{"formula": "ordered ZnTe₀.₈S₀.₂", "sg": "Imm2", "case": "hole carriers", "xc": "HSE06 + SOC", "highest power factor over relaxation time (300 K) [×10¹⁰ W/(m K² s)]": 5.5, "highest power factor over relaxation time (600 K) [×10¹⁰ W/(m K² s)]": 11, "highest power factor over relaxation time (900 K) [×10¹⁰ W/(m K² s)]": 17}
{"formula": "Rb₃Sc(OH)₆", "sg": "R3̄c", "case": "hole carriers", "xc": "r²SCAN + SOC", "remark": "The holes are so heavy that they may hop rather than move in bands, which the calculation assumes", "Seebeck coefficient at 600 K (doping 1e+18 per cm³) [μV/K]": 848, "Seebeck coefficient at 600 K (doping 1e+19 per cm³) [μV/K]": 650, "Seebeck coefficient at 600 K (doping 1e+20 per cm³) [μV/K]": 452, "Seebeck coefficient at 600 K (doping 1e+21 per cm³) [μV/K]": 253}
{"formula": "orthorhombic TaNi₃", "case": "temperature: 300 K", "xc": "r2SCAN", "frequency below which heat is carried (50%) [cm-1]": 85, "frequency below which heat is carried (90%) [cm-1]": 198}
{"formula": "CaTeF₆", "sg": "Fm3̄m", "xc": "r2SCAN", "remark": "has imaginary modes", "static dielectric constant": 6.6}